Calculated properties

rhombohedral Hf₂Zr₂Ti₃N₇ in R3m, (0001) biaxial strain, ε = +1.5% | DFT (LDA) | ε_⊥ (normal to the (0001) plane): -1.263 %